Task: estimate the ωB97X-D3(BJ) result for the oxidative addition RhCl(CO)(g) + H2(g) → RhH2Cl(CO)(g) (remark: spin-contaminated).
Answer: activation entropy ΔS‡ at 298 K and 1 bar for the singlet pathway from isolated reactants -44.0 J/(mol K) and ZPE contribution to ΔH‡ relative to the separated reactants on the singlet surface 0.9 kJ/mol